Calculated properties

formula & system & theory & remark & result \\
\hline
C_i at the asymmetric Σ17 61.9° (1 -5 5)/(-7 -1 1) GB in fluorite CoSi2 & site ranked 1 of 107 from the most stable by a learned potential, 0.99 solute atoms per nm² & PBEsol + Landauer transport & the same calculation in r2SCAN missed its lab check on pure metals' clean boundaries; may depend on the cell's size; may not be converged & specific resistance added to the clean boundary's -0.58 fΩ m²; specific resistance 2.27 fΩ m²; mean electron reflection probability (incident from the (1 -5 5) grain) 64.8 %; mean electron reflection probability (incident from the (-7 -1 1) grain) 64.5 %; Landauer conductance per area 0.2842 ×10¹⁵ S/m² \\
S at the Σ7 (111) twist grain boundary in fcc Cu & substituting for Cu, 2.58 solute atoms per nm² & r2SCAN + Landauer transport & this method missed its lab check on pure metals' clean boundaries; the solute changed the boundary's structure; may not be converged & specific resistance added to the clean boundary's 0.261 fΩ m²; specific resistance 0.364 fΩ m²; mean electron reflection probability 28.9 %; Landauer conductance per area 0.7923 ×10¹⁵ S/m² \\
Al substituting for Ru at the asymmetric 52.2° grain boundary (3 -4 0)/(2 -11 10) (Σ75) in CsCl-type RuAl & lowest arrangement found, 3.0 antisite atoms per nm² & LAK + Landauer transport & the same calculation in r2SCAN missed its lab check on pure metals' clean boundaries; includes any change in the boundary's own structure & specific resistance added to the clean boundary's 0.77 fΩ m² \\
Zn impurity at the bcc Mo Σ5 (210)[001] symmetric tilt GB & substituting for Mo, 1.13 solute atoms per nm² & PBEsol + Landauer transport & the same calculation in r2SCAN missed its lab check on pure metals' clean boundaries; may not be converged & specific resistance added to the clean boundary's -0.009 fΩ m²; specific resistance 0.899 fΩ m²; mean electron reflection probability 53.0 %; Landauer conductance per area 0.5891 ×10¹⁵ S/m² \\
W at the Σ11 (113) symmetric tilt boundary about [1-10] in fcc Ir & substituting for Ir, 2.72 solute atoms per nm² & LAK + Landauer transport & the same calculation in r2SCAN missed its lab check on pure metals' clean boundaries; may not be converged & specific resistance added to the clean boundary's 0.141 fΩ m²; specific resistance 0.440 fΩ m²; mean electron reflection probability 46.9 %; Landauer conductance per area 1.065 ×10¹⁵ S/m² \\
Cl at the Σ11 (113) symmetric tilt boundary about [1-10] in fcc Rh & substituting for Rh, 8.35 solute atoms per nm² & PBEsol + Landauer transport & the same calculation in r2SCAN missed its lab check on pure metals' clean boundaries & specific resistance added to the clean boundary's 0.35 fΩ m²; specific resistance 0.551 fΩ m²; mean electron reflection probability 56.4 %; Landauer conductance per area 1.023 ×10¹⁵ S/m² \\
hcp Ru (11-21)[1-100] symmetrical tilt grain boundary containing Ti & substituting for Ru, 4.77 solute atoms per nm² & r2SCAN + Landauer transport & this method missed its lab check on pure metals' clean boundaries; may not be converged & specific resistance added to the clean boundary's 0.245 fΩ m²; specific resistance 0.641 fΩ m²; mean electron reflection probability 50.2 %; Landauer conductance per area 0.7830 ×10¹⁵ S/m² \\
Mn substituting for Ti at the (011) twin boundary in C54 TiSi2 & 0.88 solute atoms per nm², with a the shortest axis and c the longest & PBEsol + Landauer transport & the same calculation in r2SCAN missed its lab check on pure metals' clean boundaries; the solute hardly binds there; the solute's site lies off the boundary plane; what a magnetic solute adds depends strongly on the functional; the functionals differ on the solute's moment; may not be converged; its magnetic state is unsure & specific resistance added to the clean boundary's 0.286 fΩ m²; specific resistance 1.07 fΩ m²; mean electron reflection probability 39.5 %; Landauer conductance per area 0.3698 ×10¹⁵ S/m² \\
Cu substituting for Al at the Σ5 (310)[001] symmetric tilt grain boundary in CsCl-type NiAl & 1.29 solute atoms per nm² & PBEsol + Landauer transport & the same calculation in r2SCAN missed its lab check on pure metals' clean boundaries; may not be converged & specific resistance added to the clean boundary's -0.021 fΩ m²; specific resistance 0.535 fΩ m²; mean electron reflection probability 35.0 %; Landauer conductance per area 0.6543 ×10¹⁵ S/m² \\
Ti substituting for Si at the (110) twin boundary in MnP-type NiSi & 2.94 solute atoms per nm² & PBEsol + Landauer transport & the same calculation in r2SCAN missed its lab check on pure metals' clean boundaries; may not be converged & specific resistance added to the clean boundary's 0.51 fΩ m²; specific resistance 1.65 fΩ m²; mean electron reflection probability 50.5 %; Landauer conductance per area 0.3054 ×10¹⁵ S/m² \\
Cu occupying Si sites at a symmetric tilt boundary in C11b MoSi2 (boundary plane (112), tilt axis [1-10]) & 1.22 solute atoms per nm² & PBEsol + Landauer transport & the same calculation in r2SCAN missed its lab check on pure metals' clean boundaries; may not be converged; sensitive to the cell, as the crystal has few channels & specific resistance added to the clean boundary's 11.5 fΩ m²; specific resistance 25.2 fΩ m²; mean electron reflection probability 78.4 %; Landauer conductance per area 0.03114 ×10¹⁵ S/m² \\
cobalt on the Sc sublattice at the Σ5 (210)[001] symmetric tilt grain boundary in L1₂-ordered Al3Sc & 2.68 solute atoms per nm² & PBEsol + Landauer transport & the same calculation in r2SCAN missed its lab check on pure metals' clean boundaries; may not be converged & specific resistance added to the clean boundary's 0.92 fΩ m²; specific resistance 2.40 fΩ m²; mean electron reflection probability 58.1 %; Landauer conductance per area 0.2422 ×10¹⁵ S/m² \\
Cl substituting for Al at the (211) twin boundary in θ-CuAl2 & 1.36 solute atoms per nm² & LAK + Landauer transport & the same calculation in r2SCAN missed its lab check on pure metals' clean boundaries; may include another fault beside the boundary; may not be converged & specific resistance added to the clean boundary's 0.076 fΩ m²; specific resistance 1.02 fΩ m²; mean electron reflection probability 48.8 %; Landauer conductance per area 0.4770 ×10¹⁵ S/m² \\